Simulation summary

BaCaMg (space group I4mm) was studied in PET-OMAD-S (machine-learned potential), where its Voigt–Reuss–Hill shear modulus equals 9.76 GPa, its Young's modulus (Voigt–Reuss–Hill average) equals 24.33 GPa, its C11 equals 24.27 GPa, its C12 equals 9.19 GPa, its C13 equals 13.39 GPa and its C33 equals 23.74 GPa.